Calculated properties

[RPBE] fcc Rh Σ27 (1 -4 1)/(-11 -4 5) asymmetric grain boundary (θ = 35.4°) with interstitial C, site ranked 67 of 129 from the most stable by a learned potential, 1.09 solute atoms per nm² (remark: not checked against measurements): ΔE_seg (reference: solute at its most stable site in bulk Rh, negative = favourable) = -0.06 eV
[DFT-PBEsol] N diffusion along the coincidence interface of Rh(111) with Ti-terminated TiN(111), matched at 16:13 surface cells, rotated by 13.9°, TiN strained by -0.4% and -0.4% (remark: the same calculation in r2SCAN missed its lab check; an idealized interface): solute segregation energy from the preferred site in bulk rhodium (negative for binding) = -2.04 eV
[DFT-PBEsol] O diffusion along the coherent interface of Rh(111) with Ru(0001), matched at 1:1 surface cells, rotated by 0°, Ru strained by -0.6% and -0.6% (remark: the same calculation in r2SCAN missed its lab check; an idealized interface): solute segregation energy from the preferred site in bulk rhodium (negative for binding) = -0.25 eV